Calculated properties

monoclinic HfO2, tungsten substituting for hafnium, net charge +2 e by DFT (r2SCAN) (remark: such values missed their lab check, which had only other elements; the frozen core may make Hf's shifts 10 to 20% too large) -> initial-state Hf 4f core-level binding energy shift relative to the pristine crystal for an atom 3.3 Å from the defect center 0.52 eV, ΔE_B(Hf 4f) relative to the perfect crystal (initial state, mean of 2 atoms 3.4 Å from the defect centre) 0.48 eV, ΔE_B(Hf 4f) relative to the perfect crystal (initial state, mean of 3 atoms 3.5 Å from the defect centre) 0.37 eV, initial-state Hf 4f core-level binding energy shift relative to the pristine crystal for an atom 3.6 Å from the defect center 0.40 eV, initial-state Hf 4f core-level binding energy shift relative to the pristine crystal for an atom 3.9 Å from the defect center 0.55 eV
HfZrO4 (Pc), sulfur substituting for oxygen, ferroelectric orthorhombic phase with alternating (001) planes of Hf and Zr, q = +2, at the O site neighboring 2 Hf at 2.04–2.13 Å and 1 Zr at 2.17 Å by DFT (r2SCAN) (remark: such values missed their lab check, which had only other elements; the frozen core may make Hf's shifts 10 to 20% too large) -> initial-state Hf 4f core-level binding-energy shift relative to the perfect crystal (single atom 2.4 Å from the defect center, lower value of the 2 inequivalent sites at that distance) 0.01 eV, initial-state ΔE_B(Hf 4f) w.r.t. perfect crystal (one atom at r = 2.4 Å from defect center, higher-valued of 2 site types at this r) 0.19 eV